Computed values

r2SCAN+rVV10 gives hydroxylated monoclinic HfO2(-111), with 2.3 terminal OH and 2.3 bridging OH per nm², after adsorbing 4.6 HF per nm² (1.31 nm² cell) (remark: a rebuilt layer, which a real surface needn't reach) a Q_Bader (mean) of added F bound to 1 Hf of -0.79 e and a mean bonded F-Hf interatomic distance, added F attached to 1 Hf of 2.088 Å.
r2SCAN+rVV10 predicts that the AlN(0001) surface precovered with 3/4 ML NH2 and 1/4 ML NH3 atop Al, with 1.0 HF per nm² then adsorbed (surface unit cell of 1.00 nm²) (remark: the polar slab has an unscreened field) has a Q_Bader (mean) of added H bound to 1 N of 0.45 e and a mean bonded H-N interatomic distance, added H attached to 1 N of 1.026 Å.
r2SCAN+rVV10 gives a rearranged form of amorphous Al2O3 with OH, after adsorbing 7.2 HCl per nm² (1.11 nm² cell) (remark: a rebuilt layer, which a real surface needn't reach; one patch of a glass that a learned potential made) a Q_Bader (mean) of added H bound to 1 O of 0.63 e and a mean bonded H-O interatomic distance, added H attached to 1 O of 0.986 Å.
r2SCAN+rVV10 predicts that initially bare wurtzite ZnO(10-10), after adsorbing 6.0 HCl per nm² (1.34 nm² cell) has a Q_Bader (mean) of added H bound to 1 O of 0.61 e and a mean bonded H-O interatomic distance, added H attached to 1 O of 0.973 Å.
r2SCAN+rVV10 gives initially bare Si(100), with buckled dimers (p(2×2)), after adsorbing 3.4 HCl per nm² (1.18 nm² cell) a Q_Bader (mean) of added H bound to 1 Si of -0.65 e and a mean bonded H-Si interatomic distance, added H attached to 1 Si of 1.489 Å.
r2SCAN+rVV10 predicts that a rearranged form of amorphous SiO2 with free OH, after adsorbing 2.8 HCl per nm² (1.45 nm² cell) (remark: a rebuilt layer, which a real surface needn't reach; one patch of a glass that a learned potential made) has a Q_Bader (mean) of added H bound to 1 O of 0.63 e and a mean bonded H-O interatomic distance, added H attached to 1 O of 0.974 Å.